DFT results

We ran r2SCAN on Na2In2SiS6 in Cc (remark: signs depend on the cell's orientation) and found that its frequency-doubling coefficient d33 is -5.49 pm/V, its frequency-doubling coefficient d11 is 4.22 pm/V, its frequency-doubling coefficient d13 is -4.16 pm/V, its frequency-doubling coefficient d31 is 2.12 pm/V, its frequency-doubling coefficient d32 is 1.92 pm/V and its frequency-doubling coefficient d12 is -0.97 pm/V.